Computed values

anatase (TiO2), (N_O + Al_Ti) complex, lowest-energy structure taken separately for each charge
functional: HSE06
remark: an unsure charge correction; the supercell may bias an open shell's anisotropy; not checked against measurements
formation enthalpy change ΔH_f of the defect (q = +1, E_F = E_VBM) at +1.5% hydrostatic volumetric strain: -171 meV
change in defect formation energy at +1% strain under uniaxial stress along [100] for charge state +1, most favorable orientation, Fermi level at the VBM: -73 meV